Simulation summary

| crystal | space group | case | theory | remark | activation energy for Pd-vacancy-mediated diffusion at equilibrium under Pd-rich conditions, referenced to the most stable site [eV] | equilibrium Ea for Pd-vacancy-assisted diffusion from the ground-state site, Si-rich [eV] |
|---|---|---|---|---|---|---|
| palladium silicide (Pd2Si) | P-62m | solute Re atoms, rich limits from the elemental reference phases or the onset of spontaneous vacancy formation, neglecting secondary compound phases | optB86b-vdW on r2SCAN geometries | the same calculation in r2SCAN missed its lab check | 2.85 | 1.84 |